| crystal | space group | case | theory | remark | result |
|---|---|---|---|---|---|
| monoclinic HfO₂ | - | Al–H complex (Al(Hf)–Hᵢ), total magnetic moment 1 μB for q = +1 and 0 μB for q = 0 | HSE06 | the same atoms are lower as another defect; from an extrapolated curve; such values missed their lab check | relaxation energy (charge +1, from the geometry of charge 0) 0.99 eV; Huang Rhys factor (charge +1, from the geometry of charge 0) 29 |
| CuAu-I ordered InGaAs2 | P-4m2 | vacancy of Ga, net spin 1 μB at charge -2 and 0 μB at charge -3 | HSE06 | such values missed their lab check | relaxation energy (charge -2, from the geometry of charge -3) 0.12 eV; Huang Rhys factor (charge -2, from the geometry of charge -3) 13; effective phonon energy (charge -2, along the -2/-3 configuration coordinate) 8 meV; relaxation energy (charge -3, from the geometry of charge -2) 0.26 eV; Huang Rhys factor (charge -3, from the geometry of charge -2) 22; effective phonon energy (charge -3, along the -2/-3 configuration coordinate) 11 meV |
| 4H-SiC | P63mc | interstitial Pt, net spin 0 μB at charge 0 and 1 μB at charge -1 | HISS | from an extrapolated curve; such values missed their lab check | relaxation energy (charge -1, from the geometry of charge 0) 0.80 eV; Huang Rhys factor (charge -1, from the geometry of charge 0) 24 |
| beta-Si3N4 | P63/m | B on Si's site, net spin 1 μB at charge 0 and 0 μB at charge -1 | r²SCAN | from an extrapolated curve; such values missed their lab check | relaxation energy (charge 0, from the geometry of charge -1) 0.58 eV; Huang Rhys factor (charge 0, from the geometry of charge -1) 9.5 |
| low quartz (SiO₂) | - | Bi-on-Si substitution (Bi(Si)), total magnetic moment 1 μB for q = 0 and 0 μB for q = -1 | r²SCAN | such values missed their lab check | relaxation energy (charge 0, from the geometry of charge -1) 1.27 eV; relaxation energy (charge -1, from the geometry of charge 0) 1.19 eV |
| α-Al₂O₃ | R3̄c | interstitial Rh (Rhᵢ), total magnetic moment 0 μB for q = -1 and 1 μB for q = -2 | HISS | the same atoms are lower as another defect; from an extrapolated curve; such values missed their lab check | relaxation energy (charge -2, from the geometry of charge -1) 1.77 eV; Huang Rhys factor (charge -2, from the geometry of charge -1) 54 |
| wurtzite GaN | P6₃mc | Ta-on-Ga substitution (Ta(Ga)), total magnetic moment 0 μB for q = +2 and 1 μB for q = +1 | HISS | such values missed their lab check | relaxation energy (charge +2, from the geometry of charge +1) 0.76 eV; Huang Rhys factor (charge +2, from the geometry of charge +1) 16; effective phonon energy (charge +2, along the +2/+1 configuration coordinate) 43 meV; relaxation energy (charge +1, from the geometry of charge +2) 0.70 eV; Huang Rhys factor (charge +1, from the geometry of charge +2) 16; effective phonon energy (charge +1, along the +2/+1 configuration coordinate) 39 meV |
| ZnGaInO₄ | P2/m | Zn-on-Ga antisite defect (Zn(Ga)), ordered cations, spin moment of 2 μB in the +1 charge state and 1 μB in the 0 charge state, with the +1 state in a metastable geometry | DD-r2SCAN | from an extrapolated curve; such values missed their lab check | relaxation energy (charge +1, from the geometry of charge 0) 0.81 eV; Huang Rhys factor (charge +1, from the geometry of charge 0) 26 |